Task: estimate the DFT (PBEsol) result for FeLi$_2$NiO$_4$ (No. 119) (-1.6% biaxial strain in the (110) plane).
Answer: volume per atom 8.0 Å^3/atom

Task: estimate the DFT (PBEsol) result for AgAl$_3$Cu$_2$O$_6$ (No. 12) (-1.5% biaxial strain in the (001) plane, other dimensions held).
Answer: hole eff. mass (directional harmonic avg.) 1.354 mₑ and average in-plane normal stress (+ tensile, − compressive) -6.529 GPa

Q: What does rev-vdW-DF2 give for HfPtS4 (P2/m) (+1.6% uniaxial strain along [001], other dimensions held)?
A: The effective mass of electrons is 0.44 mₑ.

Q: What does PBE+D3(BJ) give for TaReS2Se2 (P3m1)?
A: The near-Fermi-level density of states (DOS, window half-width ≈ 0.2 eV) is 0.762 states/eV per atom.